Computed values

orthorhombic SrCu₃O₄ (space group No. 65) by r²SCAN shifted to the HSE06 gap -> direct absorption onset at α = 1 μm⁻¹ 3.36 eV, computed blueshift of the absorption onset from the bandgap 0.57 eV, direct absorption onset at α = 10 μm⁻¹ 3.36 eV, α_direct at λ = 589 nm 0.00 per μm, photovoltaic efficiency limit of a 0.5 μm film from direct optical transitions 1.6 %
RbMnBr3 (space group P63cm) by r²SCAN+U+rVV10 -> mean atoms-in-molecules (AIM) basin volume for Rb 29.7 Å3, mean atoms-in-molecules (AIM) basin volume for Mn 11.8 Å3, mean atoms-in-molecules (AIM) basin volume for Br 37.3 Å3